DFT results

LaRh₂O₆ (P3̄1m, #162) by r2SCAN -> bulk modulus 148 GPa
MnSbTe₃ (Pnma, #62) by r2SCAN+rVV10 -> formation energy -0.28 eV atom⁻¹
Ni₁₃As₂ (P1̄, #2) by r2SCAN -> ρ × λ (worst axis) 15.8 ×10⁻¹⁶ Ω m², transport spin polarisation 53 %
BiAuS₂ (P1, #1) by r2SCAN+rVV10 -> average volume per atom 25.9 Å3/atom
Au₃GaSn₂ (I4/mmm, #139) by r2SCAN (remark: elastically unstable) -> D_calc 11.4 g/cm³
CsMo₃O₉ (C2/m, #12) by r2SCAN+U -> electron DOS effective mass 7.4 m_e, effective density of states in the conduction band at 300 K 5e+20 cm^-3, ΔE to next CB (same spin) 0.64 eV, effective mass of a hole (m*_h) 1.1 m_e, hole density-of-states effective mass 3.3 m_e, N_v at 300 K 1.5e+20 cm^-3
Y3IrGa3Sn2 (P-62m) by r2SCAN -> average net Bader charge per Y atom 1.60 e, average net Bader charge per Ir atom -1.73 e, average net Bader charge per Ga atom -0.04 e, average net Bader charge per Sn atom -1.48 e
3R-MoSeS (R3m, #160) by r2SCAN+rVV10 -> hole effective mass in the ab plane 0.76 m_e, hole effective mass along [001] 1.1 m_e